First-principles data

DFT (r2SCAN) run on Ba-Pd-Pt-Al compound BaPdPtAl (R3m, no. 160) finished: Ba 5p orbital occupancy per atom = 6.0, occupied Ba 5p band centre relative to EF = -13.60 eV, Pd 4d orbital occupancy per atom = 9.5, occupied Pd 4d band centre relative to EF = -3.02 eV, Pt 5d orbital occupancy per atom = 9.2, occupied Pt 5d band centre relative to EF = -3.20 eV